DFT results

formula  functional  remark  refractive index at 633 nm
a-Si44C26O6H24 (at.%, 2.116 g/cm3)  r2SCAN with HSE06's shift  a learned potential made the glass; this method failed a lab check: refractive index  2.421
amorphous Zn55Al26In13Si6 oxide  r2SCAN with HSE06's shift  a learned potential made the glass  1.882
amorphous C36Si29H26N9 at 1.934 g/cm³  r2SCAN with HSE06's shift  a learned potential made the glass; this method failed a lab check: refractive index  2.101
melt-quenched amorphous 94SiO2·6TiO2  r2SCAN with HSE06's shift  a learned potential made the glass  1.494
a-(ZnO)0.53(SnO2)0.3(SiO2)0.17  r2SCAN with HSE06's shift  a learned potential made the glass  1.930
amorphous Si58N30H12 at 2.165 g/cm³  r2SCAN with HSE06's shift  a learned potential made the glass; this method failed a lab check: refractive index  3.052
amorphous Ga31Zn30Sn24In15 oxide  r2SCAN with HSE06's shift  a learned potential made the glass  2.003
amorphous Zn46Mg28Hf21In5 oxide  r2SCAN with HSE06's shift  a learned potential made the glass  1.940